Simulation summary

Task: estimate the r2SCAN+rVV10 result for the reaction O-H* + HfCp(OMe)3 → O-Hf(OMe)3* + CpH (HfCp(OMe)3 = (cyclopentadienyl)trimethoxohafnium) on amorphous SiO2 with 4.1 OH/nm² (A = 1.45 nm² per cell) (remark: one patch of a glass that a learned potential made; the reference surface relaxed to a lower form; the slab has a lower form).
Answer: length of the new Hf-O bond in the product 2.03 Å